Computed values

1. (In2O3)0.25(SnO2)0.325(MgO)0.3(WO3)0.125 glass: r2SCAN with HSE06's shift (remark: a learned potential made the glass) calculated Tauc gap 3.15 eV, refractive index at 633 nm 2.018
2. Ge40Te39Se21 glass: r2SCAN with HSE06's shift (remark: a learned potential made the glass) refractive index at 1550 nm 3.817
3. amorphous Ge10Te90: r2SCAN with HSE06's shift (remark: a learned potential made the glass; this method failed a lab check: Tauc gap, between like materials) calculated Tauc gap 0.588 eV
4. Ge38Si25Se37 glass: r2SCAN+rVV10 (remark: a learned potential made the glass) density 4.165 g/cm³, Young's modulus 46.9 GPa, mean coordination 3.28, mean bond length 2.407 Å, formation energy -0.0739 eV/atom